Computed values

compound & symmetry & theory & largest atomic magnetic moment [μB] & spontaneous magnetization [T] & lowest energy among non-FM spin configurations, referenced to FM [meV per magnetic atom] \\
\hline
NiZnK₂F₆ & P4/mmm, tetragonal & r²SCAN+U & 1.74 & 0.00 & -27 \\